DFT results

With HSEsol, we obtain for InSb3Se3Te3 [Cm] a computed bandgap energy of 0.3 eV.